First-principles data

1. B1 LaSe: PW91 density of states within about 0.2 eV of the Fermi energy 0.636 states/eV per atom, avg. Fermi velocity vF 6.498 10⁵ m/s
2. MgGeO₂ in No. 12: GGA-PBE formation energy from the elements -1.9 eV atom⁻¹
3. Zr9V4Rh in P63/mmc: GGA-PBE formation energy from the elements -0.1 eV atom⁻¹
4. YbSi in Cmcm, +0.8% uniaxial strain along [100]: GGA-PBEsol density of states within about 0.2 eV of the Fermi energy 0.404 states/eV per atom, avg. Fermi velocity vF 3.701 10⁵ m/s, E_strain 0.375 meV per atom, stress along the uniaxial loading direction (positive for tension) 0.690 GPa